Calculated properties

When Cs3AuPo (No. 176) is calculated with r²SCAN+rVV10, the Au 5d PDOS at E_F (states/eV/Au atom) is 0.029 and the Po 6p PDOS at E_F (states/eV/Po atom) is 0.064.
When HfTiRu (No. 38) is calculated with DFT-r2SCAN, the electron occupation of the 5d subshell per hafnium atom is 3.1, the mean energy of the filled hafnium 5d states measured from the Fermi level is -2.23 eV, the electron occupation of the 3d subshell per titanium atom is 2.8, the mean energy of the filled titanium 3d states measured from the Fermi level is -1.79 eV, the electron occupation of the 4d subshell per ruthenium atom is 7.4 and the mean energy of the filled ruthenium 4d states measured from the Fermi level is -2.74 eV.